First-principles data

Compound	Symmetry	Functional	Result
Cr3Ni12In	P4/mmm	r²SCAN	Cr 3d partial density of states at the Fermi level per eV per Cr atom 1.14; Ni 3d partial density of states at the Fermi level per eV per Ni atom 0.93; In 5s partial density of states at the Fermi level per eV per In atom 0.039; In 5p partial density of states at the Fermi level per eV per In atom 0.16
SnCu4Sr2Ge3	P-4m2	r²SCAN	Sr 4d partial density of states at the Fermi level per eV per Sr atom 0.34; Cu 3d partial density of states at the Fermi level per eV per Cu atom 0.14; Sn 5s partial density of states at the Fermi level per eV per Sn atom 0.076; Sn 5p partial density of states at the Fermi level per eV per Sn atom 0.36; Ge 4s partial density of states at the Fermi level per eV per Ge atom 0.049; Ge 4p partial density of states at the Fermi level per eV per Ge atom 0.52
CrTiVTe4	Cm	r²SCAN	Cr 3d partial density of states at the Fermi level per eV per Cr atom 0.27; Ti 3d partial density of states at the Fermi level per eV per Ti atom 0.87; V 3d partial density of states at the Fermi level per eV per V atom 0.24; Te 5s partial density of states at the Fermi level per eV per Te atom 0.008; Te 5p partial density of states at the Fermi level per eV per Te atom 0.073
FeCo5Pt6	Immm	r²SCAN	Fe 3d partial density of states at the Fermi level per eV per Fe atom 0.48; Co 3d partial density of states at the Fermi level per eV per Co atom 1.04; Pt 5d partial density of states at the Fermi level per eV per Pt atom 0.29
SnTi4Hf	P6/mmm	r²SCAN	Hf 5d partial density of states at the Fermi level per eV per Hf atom 0.29; Ti 3d partial density of states at the Fermi level per eV per Ti atom 0.39; Sn 5s partial density of states at the Fermi level per eV per Sn atom 0.001; Sn 5p partial density of states at the Fermi level per eV per Sn atom 0.055
Co19Nd5B6	P6/mmm	r²SCAN	Nd 5d partial density of states at the Fermi level per eV per Nd atom 0.28; Co 3d partial density of states at the Fermi level per eV per Co atom 0.62; B 2p partial density of states at the Fermi level per eV per B atom 0.16
NiCuZnGa	F-43m	r²SCAN	Ni 3d partial density of states at the Fermi level per eV per Ni atom 0.49; Cu 3d partial density of states at the Fermi level per eV per Cu atom 0.085; Zn 3d partial density of states at the Fermi level per eV per Zn atom 0.011; Ga 4s partial density of states at the Fermi level per eV per Ga atom 0.061; Ga 4p partial density of states at the Fermi level per eV per Ga atom 0.37
AgPt3Pd2	P-3m1	r²SCAN	Pd 4d partial density of states at the Fermi level per eV per Pd atom 1.69; Pt 5d partial density of states at the Fermi level per eV per Pt atom 1.28; Ag 4d partial density of states at the Fermi level per eV per Ag atom 0.10
Co2CrCa4C5	C2/m	r²SCAN	Ca 3d partial density of states at the Fermi level per eV per Ca atom 0.16; Cr 3d partial density of states at the Fermi level per eV per Cr atom 0.61; Co 3d partial density of states at the Fermi level per eV per Co atom 0.69; C 2p partial density of states at the Fermi level per eV per C atom 0.18
Sc4MgRhCu2	R-3m	r²SCAN	Sc 3d partial density of states at the Fermi level per eV per Sc atom 0.89; Rh 4d partial density of states at the Fermi level per eV per Rh atom 0.21; Cu 3d partial density of states at the Fermi level per eV per Cu atom 0.13
Al3CuPd2	P4/mmm	r²SCAN	Pd 4d partial density of states at the Fermi level per eV per Pd atom 0.18; Cu 3d partial density of states at the Fermi level per eV per Cu atom 0.062; Al 3p partial density of states at the Fermi level per eV per Al atom 0.27
AuPd2Mn3	P4/mmm	r²SCAN	Mn 3d partial density of states at the Fermi level per eV per Mn atom 0.15; Pd 4d partial density of states at the Fermi level per eV per Pd atom 0.066; Au 5d partial density of states at the Fermi level per eV per Au atom 0.10
Nb6InTe8	P-6	r²SCAN	In 5s partial density of states at the Fermi level per eV per In atom 0.040; In 5p partial density of states at the Fermi level per eV per In atom 0.51; Nb 4d partial density of states at the Fermi level per eV per Nb atom 0.56; Te 5s partial density of states at the Fermi level per eV per Te atom 0.008; Te 5p partial density of states at the Fermi level per eV per Te atom 0.12
IrNi2Sr	Pmmn	r²SCAN	Sr 4d partial density of states at the Fermi level per eV per Sr atom 0.11; Ni 3d partial density of states at the Fermi level per eV per Ni atom 0.64; Ir 5d partial density of states at the Fermi level per eV per Ir atom 0.82
InMg2BaSi	I4mm	r²SCAN	Ba 5d partial density of states at the Fermi level per eV per Ba atom 0.38; In 5s partial density of states at the Fermi level per eV per In atom 0.016; In 5p partial density of states at the Fermi level per eV per In atom 0.67; Si 3p partial density of states at the Fermi level per eV per Si atom 0.17
ordered W0.5Mo0.5	C2/m	r²SCAN	W 5d partial density of states at the Fermi level per eV per W atom 0.34; Mo 4d partial density of states at the Fermi level per eV per Mo atom 0.41